{"compound": "palladium silicide (Pd2Si)", "space_group": "P-62m, #189", "system": "carbon diffusing interstitially, highest-energy TS for 3D migration, C coordination: 2 Si + 3 Pd", "method": "r2SCAN", "shortest C-Si distance [Å]": 1.93, "shortest C-Pd distance [Å]": 2.04, "distance of C from the nearest ideal Pd site [Å]": 1.79, "length of C's hop [Å]": 1.04}